Calculated properties

- HfTi3O8 (space group Cm), -1.2% biaxial strain in the (010) plane: GFN1-xTB (tight binding) (remark: doubtful) hole effective mass (harmonic mean over directions) 3.037 m₀
- Li2ZrSeO6 (space group R3): r2SCAN (remark: doubtful) hole effective mass (harmonic mean over directions) 2.853 m₀
- ordered HfSn$_{0.5}$Si$_{0.5}$O$_{4}$ (space group Pmmm): r2SCAN hole effective mass (harmonic mean over directions) 2.155 m₀
- AlBN$_{2}$ (space group P$\bar{3}$m1), at 1.5 GPa: revPBE+D3(BJ) hole effective mass (harmonic mean over directions) 2.319 m₀
- Na$_{2}$CdSe$_{2}$O$_{6}$ (space group R$\bar{3}$m): PW91 hole effective mass (harmonic mean over directions) 4.227 m₀
- Ga$_{2}$AlSbAs$_{2}$ (space group Cm): PBEsol hole effective mass (harmonic mean over directions) 0.101 m₀
- Pb$_{2}$ZrSnO$_{6}$ (space group P4mm): optB88-vdW hole effective mass (harmonic mean over directions) 1.157 m₀
- MgGeO$_{2}$ (space group P4mm): rev-vdW-DF2 (remark: doubtful) hole effective mass (harmonic mean over directions) 2.094 m₀